Calculated properties

[HSE06] HgMg4STe4 (R3m): mean electron mass = 0.15 m_e
[mTASK] Ca4AsSe2Cl (I4/mmm, no. 139) (remark: doubtful): hole mass (harmonic mean over directions) = 0.882 m_e
[r²SCAN] NiAl3 (Pmmm): lattice constant a = 2.775 Å, lattice constant b = 3.616 Å, density = 4.218 g/cm³, mean distance to the nearest neighbour = 2.611 Å; vs observed: NiAl3 (Pnma): density = 3.957 g/cm³ (X-ray)
[PBEsol] WRuNi2 (I-4m2, no. 119): theoretical band gap = 0.00 eV
[PBEsol] gallium tantalate (GaTaO4) (I41md, no. 109): elastic constant C13 = 159.9 GPa, elastic constant C33 = 412.4 GPa, elastic constant C44 = 99.16 GPa, Poisson's ratio (Hill average) = 0.304, longitudinal speed of sound in a polycrystal = 6.665 km/s, transverse speed of sound in a polycrystal = 3.540 km/s
[r²SCAN] zinc-blende ZnS (F-43m, no. 216), +3% [110]/[001] shear strain: mean distance to the nearest neighbour = 2.324 Å, shortest distance from Zn to its first shell of neighbours = 2.324 Å, longest distance from Zn to its first shell of neighbours = 2.343 Å
[AM05] WRhPt (Imm2, no. 44): density of states within about 0.2 eV of the Fermi level = 0.585 states/eV per atom, mean Fermi velocity = 5.711 10⁵ m/s, Drude plasma energy (mean over directions) = 6.311 eV, resistivity times mean free path, ρλ (mean over directions) = 8.198 10⁻¹⁶ Ω m²
[r²SCAN] LiTiIrSn (F-43m, no. 216): lattice constant a = 6.275 Å, density = 9.832 g/cm³, mean distance to the nearest neighbour = 2.717 Å, mean distance from Sn to its 8 nearest neighbours = 2.717 Å